Calculated properties

PET-OMat-S (machine-learned potential) predicts that the (10-10) surface of Ta2VC3 [P-3m1] (10.8 Å film) has a specific surface energy of 3.01 J/m^2.

PW91 predicts that the (001) surface of MoGeSi [Cmcm, orthorhombic] (11.6 Å slab) (remark: doubtful: it includes the strain energy of another functional's geometry) has a specific surface energy of 1.82 J/m^2.